Calculated properties

We ran TM on TiSnGe2Te2 [P4mm, No. 99] and found that its DOS near EF (about ±0.2 eV) is 0.419 states/eV per atom.
We ran DFT-LDA on AuSi [Immm, No. 71] (using the CuSi cell parameters) and found that its DOS near EF (about ±0.2 eV) is 0.186 states/eV per atom and its Fermi-surface average of vF is 8.843 10⁵ m/s.
When Ga6LaSi [P4/mmm, No. 123] (using the LaGa6Al cell parameters) is calculated with HISS (remark: doubtful), the DOS near EF (about ±0.2 eV) is 0.291 states/eV per atom.
We ran r2SCAN+SOC on Ti3P [Pm-3n, No. 223] and found that its DOS near EF (about ±0.2 eV) is 1.338 states/eV per atom.
We ran WC+SOC on Zn2AuMg [I4/mmm, No. 139] (using the MgPdZn2 cell parameters) and found that its DOS near EF (about ±0.2 eV) is 0.326 states/eV per atom and its Fermi-surface average of vF is 9.096 10⁵ m/s.
We ran r2SCAN+SOC on yttrium monocarbide [Cmcm, No. 63] and found that its DOS near EF (about ±0.2 eV) is 0.420 states/eV per atom and its Fermi-surface average of vF is 4.683 10⁵ m/s.
We ran SG4 on IrRuGeSi [P4mm, No. 99] and found that its DOS near EF (about ±0.2 eV) is 0.481 states/eV per atom and its Fermi-surface average of vF is 4.877 10⁵ m/s.
When Ga2Cu2CaLa [P-3m1, No. 164] (using the SrCaCu2Ga2 cell parameters) is calculated with r2SCAN+D3(BJ)+SOC, the DOS near EF (about ±0.2 eV) is 0.806 states/eV per atom.
We ran optB86b-vdW on TiMo3B4 [Pmm2] and found that its DOS near EF (about ±0.2 eV) is 0.386 states/eV per atom.
When AlGa3P2Sb2 [R3m, No. 160] (using the Ga3AlP2As2 cell parameters) is calculated with GGA-PBEsol, the DOS near EF (about ±0.2 eV) is 0.079 states/eV per atom.
We ran rVV10 on Cu3Au-type Ag3Au (remark: doubtful) and found that its DOS near EF (about ±0.2 eV) is 0.312 states/eV per atom and its Fermi-surface average of vF is 10.65 10⁵ m/s.
We ran WC on cubic MoBaO3 ([001] axis strained uniaxially by +1%) and found that its DOS near EF (about ±0.2 eV) is 0.371 states/eV per atom, its elastic strain energy is 0.820 meV/atom and its uniaxial stress (tension positive) is 2.289 GPa.
We ran GGA-PBEsol on GaTa4C2As [P-6m2, No. 187] (using the Ta4SnC2As cell parameters) and found that its DOS near EF (about ±0.2 eV) is 0.345 states/eV per atom.
We ran GAM on ZnSbS [Pmn21, No. 31] (using the CoSbS cell parameters) and found that its DOS near EF (about ±0.2 eV) is 0.347 states/eV per atom.
We ran MS-PBEl on CuPdLa2Ge2 [P-6m2, No. 187] (+2.4% [1-100] uniaxial strain, lateral dimensions fixed) and found that its DOS near EF (about ±0.2 eV) is 0.592 states/eV per atom.
We ran GGA-PBEsol on TlHg2LiSe2O2 [C2, No. 5] and found that its DOS near EF (about ±0.2 eV) is 0.072 states/eV per atom.
We ran HSE06 hybrid DFT on LaIrBiO6 [P312] and found that its DOS near EF (about ±0.2 eV) is 0.137 states/eV per atom, its spin polarization near EF is -99.52 % and its maximum atom-resolved spin moment is 0.606 μ_B.
When Mo2Ta2Nb3 [R-3m, No. 166] (using the Nb3W2Mo2 cell parameters) is calculated with r2SCAN+SOC, the DOS near EF (about ±0.2 eV) is 0.873 states/eV per atom.
When Au4HfSc [P4/mmm, No. 123] is calculated with r2SCAN meta-GGA, the DOS near EF (about ±0.2 eV) is 0.237 states/eV per atom, the ħω_p (directional average) is 3.592 eV, the in-plane Drude plasma frequency is 4.273 eV, the Drude ħω_p (c-axis component) is 1.484 eV, the bulk resistivity × MFP, directional mean is 25.39 10⁻¹⁶ Ω m² and the (ρλ)_ab is 17.98 10⁻¹⁶ Ω m².
When PdCo3Ni2 [P-6m2, No. 187] is calculated with HISS (remark: doubtful: the run may have ended in a false, metastable or unconverged electronic or spin state), the DOS near EF (about ±0.2 eV) is 0.325 states/eV per atom, the spin polarization near EF is -24.89 % and the maximum atom-resolved spin moment is 2.147 μ_B.
We ran DFT-LDA on Ni2Nb2Y [I4/mmm, No. 139] and found that its DOS near EF (about ±0.2 eV) is 1.435 states/eV per atom.
When MnCoCaGe2 [I-4m2, No. 119] is calculated with DFT-LDA, the DOS near EF (about ±0.2 eV) is 0.745 states/eV per atom, the spin polarization near EF is -48.55 % and the maximum atom-resolved spin moment is 1.989 μ_B.
When PdMoGe [P-62m, No. 189] is calculated with MS1, the DOS near EF (about ±0.2 eV) is 0.735 states/eV per atom.
We ran r2SCAN meta-GGA on PtSi3C3Sn [Pm] and found that its DOS near EF (about ±0.2 eV) is 0.177 states/eV per atom.
When InMn [P4/mmm, No. 123] is calculated with DFT-LDA, the DOS near EF (about ±0.2 eV) is 0.572 states/eV per atom, the Fermi-surface average of vF is 4.352 10⁵ m/s, the spin polarization near EF is -32.81 % and the maximum atom-resolved spin moment is 2.510 μ_B.
When Fe3SnAl2 [P4/mmm] is calculated with HSE03, the DOS near EF (about ±0.2 eV) is 0.290 states/eV per atom, the spin polarization near EF is 11.93 % and the maximum atom-resolved spin moment is 2.888 μ_B.
When Ag2AuPt [R3m, No. 160] is calculated with HSE06 hybrid DFT, the DOS near EF (about ±0.2 eV) is 0.273 states/eV per atom and the Fermi-surface average of vF is 11.57 10⁵ m/s.
When W3Ta4 [P6/mmm, No. 191] is calculated with r2SCAN meta-GGA, the DOS near EF (about ±0.2 eV) is 0.769 states/eV per atom.
When TiTaC [Pmmn, No. 59] is calculated with vdW-DF-cx, the DOS near EF (about ±0.2 eV) is 0.600 states/eV per atom.
When AlGa4N2As3 [R3m, No. 160] is calculated with HSE06 hybrid DFT, the DOS near EF (about ±0.2 eV) is 0.050 states/eV per atom.
We ran r2SCAN+SOC on CrAg2O2 [P-3m1, No. 164] and found that its DOS near EF (about ±0.2 eV) is 0.351 states/eV per atom, its maximum atom-resolved spin moment is 2.731 μ_B and its magnitude of the largest atomic orbital magnetic moment is 0.026 μ_B.
When Sn3S2SeTe3 [R3] is calculated with mBEEF, the DOS near EF (about ±0.2 eV) is 0.329 states/eV per atom.